Simulation summary

Crystal & Space group & Case & Functional & Result \\
\hline
PaOsSn & No. 189 & - & r²SCAN & mean atomic volume 21.1 Å³ per atom \\
KNa & No. 194 & - & r²SCAN & mean atomic volume 55.9 Å³ per atom \\
calcite-type GaBO$_{3}$ & - & - & r2SCAN, averaged at 300 K & avg. m$_{h}$* 2.40 m₀ \\
LaIrGe$_{2}$ & No. 63 & - & r²SCAN & formation energy per atom -0.90 eV per atom \\
HfBe$_{2}$H & No. 187 & - & rev-vdW-DF2 & magnetic moment per atom 0.00 Bohr magnetons per atom \\
Li$_{2}$PdAg & No. 139 & - & PBE & magnetic moment per atom 0.00 Bohr magnetons per atom \\
Tl$_{2}$HgS$_{2}$ & No. 12 & - & HSE06 & calculated energy band gap 1.41 eV \\
CsNa2As & Pmmn & - & r2SCAN+rVV10 & crystallographic density D$_{x}$ 3.18 g/cm3; energy of cohesion 2.04 eV per atom \\
Ag$_{2}$CuAsS$_{4}$ & No. 82 & - & r²SCAN & magnetic moment per atom 0.00 Bohr magnetons per atom \\
RbAsF$_{6}$ & No. 148 & - & r2SCAN+rVV10 & minimum optical phonon frequency at q = 0 86 cm^-1; maximum zone-center phonon frequency with LO-TO splitting 733 cm^-1 \\
Dy$_{2}$ZrS$_{4}$ & No. 65 & wavelength: 555, thickness: 200 & PBEsol & variation of reflectance R with polarisation at 555 nm 8 points \\
Ti$_{3}$NbAs$_{2}$ & No. 71 & - & r²SCAN & mean atomic volume 16.4 Å³ per atom \\